We ran DFT-r2SCAN on a defect pair of Mg at the Si position and vanadium at the Si position in 4H-SiC (4H polytype, charge +1, Cs symmetry, local vibrational mode: the highest of 4, mostly of atoms other than the defect's Mg, in a phonon gap) (remark: its lab check passed, but had no case like this) and found that its harmonic wavenumber ν̃ is 668 1/cm and its harmonic frequency with ²⁶Mg replacing ²⁴Mg at the defect's Mg site is 666 1/cm.
When the band of the symmetric B-F stretch of F bonded to B (one mode per cell) at the reacting site before the step F* + BF2* → BF3 (earlier: BF3 dissociates at its bond to F) on Rh(111) with no preadsorbed species (1.0 nm² cell) is calculated with r²SCAN+rVV10 (remark: such values missed their lab check in r2SCAN+rVV10), the band position (harmonic approximation) is 1024 1/cm.
We ran rev-vdW-DF2 on the band of the bend of CH bonded to two C and Zr (mixed with the C-C stretch of CH bonded to two C and Zr; the 4th highest in wavenumber of 6 such; 2 modes per cell) at the reacting site after the step O-SiMe3* + ZrCp(NMe2)3 → O-Zr(C5H5)(NMe2)2* + SiMe3(NMe2) (earlier: SiMe3(NMe2) binds at O-H and loses NMe2 as HNMe2) on α-cristobalite SiO2(101) with 4.9 single silanols per nm² (1.6 nm² cell) (remark: such values missed their lab check in r2SCAN+rVV10; the product may have lower forms) and found that its harmonic vibrational frequency (intensity-weighted average) is 1019 1/cm.
We ran DFT-PBEsol on the band of the antisymmetric Ru-O stretch of O bonded to Hf and three Ru (2 modes per cell) at the reacting site after the step Hf(NMe2)4 → Hf(NMe2)3* + NMe2* on Ru(0001) with 0.25 ML of O in hcp hollows, (2×2) (1.0 nm² cell) (remark: such values missed their lab check in r2SCAN+rVV10; the product may have lower forms) and found that its harmonic vibrational frequency (intensity-weighted average) is 365 1/cm.
When a defect pair of Si at the In position and an O self-interstitial (Si_In–O_i) in bixbyite In2O3 in Ia-3 (charge -1, C1 symmetry, local vibrational mode: the 5th highest of 6 found about its light atoms, mostly of atoms other than the defect's Si and O) is calculated with DFT-r2SCAN (remark: its lab check passed, but had no case like this; further local modes may be missing), the harmonic wavenumber ν̃ is 684 1/cm, the ω_harm (¹⁶O→¹⁸O at defect O) is 683 1/cm and the ω_harm (¹⁶O → ¹⁸O at an O 2.48 Å from the defect O) is 661 1/cm.
When Si on Hf's site in HfO2 in Pca21 (charge -1, C1 symmetry, local vibrational mode: the only one, mainly a stretch of O-Si) is calculated with DFT-r2SCAN (remark: its lab check passed, but had no case like this; may lie within the host's longitudinal optical band), the harmonic wavenumber ν̃ is 828 1/cm, the harmonic frequency with the defect's ²⁸Si replaced by ³⁰Si is 823 1/cm and the ω_harm (¹⁶O→¹⁸O, one O at 1.68 Å from defect Si) is 801 1/cm.
When Be on Ga's site next to interstitial F in wurtzite GaN in P63mc (charge -1, Cs symmetry, local vibrational mode: the highest of 7, shared by the defect's Be and F) is calculated with RPBE at r²SCAN's lattice, the harmonic wavenumber ν̃ is 807 1/cm.
We ran DFT-PBEsol on the band of the antisymmetric C-H stretch of CH3 bonded to In and Mo (one mode per cell) at the reacting site after the step InMe3 → InMe2* + Me* on Mo(110) with no preadsorbed species (1.1 nm² cell) (remark: such values missed their lab check in r2SCAN+rVV10; the product may have lower forms) and found that its band position (harmonic approximation) is 3035 1/cm.
We ran DFT-PBEsol on the band of the Ga-O stretch of O bonded to Ga and Si (one mode per cell) at the reacting site after the step O-SiH3* + H2O → O-SiH2(OH)* + H2 (earlier: SiH3(NiPr2) binds at O-H and loses NiPr2 as HNiPr2) on a-InGaZnO4 terminated by OH at an areal density of 6.9 nm⁻² (1.2 nm² cell) (remark: such values missed their lab check in r2SCAN+rVV10; one small patch, and a learned potential made the glass; the product may have lower forms) and found that its band position (harmonic approximation) is 514 1/cm.
We ran RPBE at r²SCAN's lattice on a defect pair of Al at the La position and an O vacancy (Al_La–V_O) in A-La2O3 (charge +2, at a 6-fold site of O, 4-fold site of O and a 4-fold site of O, C1 symmetry, local vibrational mode: the 2nd highest of 4, mainly a stretch of O-Al) (remark: its lab check passed, but had no case like this) and found that its harmonic wavenumber ν̃ is 634 1/cm.
We ran DFT-PBEsol on the band of the Ge-B stretch of BH2 bonded to two Ge (the lower in wavenumber of 2 such; one mode per cell) at the reacting site after the step BH3(g) → BH2* + H* (at the two atoms of one dimer (bare Ge and bare Ge)) on adsorbate-free Ge(001)-(2x1) (2.6 nm² cell) (remark: other bonds also changed, which the equation doesn't show; the product may have lower forms) and found that its band position (harmonic approximation) is 404 1/cm.
When a defect pair of Si at the Sb position and a Sb vacancy (Si_Sb–V_Sb) in zinc-blende GaSb (charge 0, C1 symmetry, local vibrational mode: the 3rd highest of 3) is calculated with DFT-r2SCAN, the harmonic wavenumber ν̃ is 319 1/cm, the ω_harm (64-site cell, 1 k-point) is 318 1/cm and the harmonic frequency with the defect's ²⁸Si replaced by ³⁰Si is 311 1/cm.